formula; symmetry; system; theory; result
MnZnS2; Cm; (001) in-plane biaxial strain of +0.75%; PBEsol; "longest distance from Mn to its first shell of neighbours 2.371 Å; strain normal to the (001) plane -0.627 %"
CaMnSnO4; Imma; uniaxially strained by +1% along [100]; PBE; "longest distance from Mn to its first shell of neighbours 2.311 Å; mean transverse strain -0.334 %"